- InP, (1 1 0) facet: r2SCAN E_surf 0.72 J/m2 [experimental value: surface energy = 0.86 J/m² ((110) face, fracture surface energy)]